crystal & symmetry & case & functional & remark & result \\
\hline
YMg$_2$Sr & Fm$\bar{3}$m & - & rMS-RPBEl & - & average DOS within approximately ±0.2 eV of the Fermi level 0.951 states/eV per atom; average Fermi velocity 3.944 10⁵ m/s \\
Heusler Fe$_2$MnSi & - & +1.5% uniaxial strain along [001], other dimensions held & r²SCAN & doubtful; without LO-TO splitting & highest Γ-point phonon frequency 353 cm⁻¹ \\
B19 PtV & Pmma & - & mBEEF & - & calculated electronic band gap 0.00 eV \\
Cd$_2$KRbP$_2$ & P$\bar{3}$m1 & - & HSE06 & - & calculated smallest valence-to-conduction band gap at the same k-point 1.021 eV \\
TiGe & P2$_1$/m & - & HSE12s & - & average DOS within approximately ±0.4 eV of the Fermi level 0.384 states/eV per atom \\
GaW$_4$GeC$_2$ & P$\bar{6}$m2 & - & PBEsol & - & C$_{33}$ 358.8 GPa; C$_{44}$ 129.5 GPa; ν$_H$ 0.316; aggregate compressional wave velocity V$_P$ 5.124 km s⁻¹; aggregate shear-wave velocity V$_S$ 2.657 km s⁻¹; Debye temperature from elastic constants 375.4 K \\
InNi$_2$IrB & P4/mmm & - & optB86b-vdW & - & enthalpy of formation -0.19 eV/atom \\
Nb$_4$Ta$_2$TiZrGe$_4$ & I4mm & - & r²SCAN & - & average DOS within approximately ±0.4 eV of the Fermi level 0.425 states/eV per atom; highest zone-center phonon frequency of the computed cell 317.0 cm⁻¹; energy relative to the composition-weighted average of TiTaNb$_2$Ge$_2$ and ZrTaNb$_2$Ge$_2$ in their P4mm forms 5.945 meV per atom \\
Hf4C2AsSe & P-6m2 & - & HSE06 & - & calculated electronic band gap 0.00 eV \\
Y$_2$LaNC$_2$ & P$\bar{3}$m1 & - & PBEsol & - & softest optical mode frequency at q = 0 (negative if unstable) 106.7 cm⁻¹ \\
MgY2SnO6 & R-3 & - & LDA & without LO-TO splitting & highest Γ-point phonon frequency 673 cm⁻¹ \\
BeCaSbH & P3m1 & - & LDA & - & calculated electronic band gap 1.30 eV \\